Calculated properties

When Hf2S2TeSe (space group Imm2, #44) is calculated with r2SCAN, the E_form is -1.52 eV/atom.

We ran r2SCAN on Si substituting for Te in zinc-blende CdTe (space group F-43m) (1 in 16) (remark: doubtful) and found that its total spin magnetic moment of the cell is 0.243 Bohr magnetons and its maximum site-projected spin moment is 0.034 Bohr magnetons.

When Ca3LaGe2 (space group Pmc21, #26) is calculated with PET-MAD-S 1.6 (machine-learned potential), the average volume per atom is 28.3 Å3/atom.

When the (100) surface of Al5P2Sb3 (space group Imm2, #44) (8.3-Å-thick slab) is calculated with sX-LDA, the electron affinity (EA) is 4.26 eV.

When neutral antisite Ag on the Au sublattice in Pd5Au2Ag (space group Pbam, #55) (32-site supercell) is calculated with r2SCAN+SOC, the electronic density of states near the Fermi level (within about 0.4 eV) is 0.980 states/eV per atom.

We ran N12 on the (100) surface of Ca2Pt2Sn (space group Immm, #71) (6.7-Å-thick slab) (remark: doubtful: it includes the strain energy of another functional's geometry) and found that its surface energy is 0.97 J m⁻².

We ran r2SCAN on Y2Sc2Ge2N (space group I4/mmm) and found that its lattice parameter a is 4.298 Å and its unit-cell edge length c is 15.13 Å.

When a neutral Te vacancy (site 3 of 7) in Cd2Hg3Zn2Te7 (space group Cm) (42-atom cell, from the pure elements) is calculated with r2SCAN+D3(BJ)+SOC (remark: doubtful: it includes the strain energy of another functional's geometry), the defect formation enthalpy ΔHf is 2.11 eV.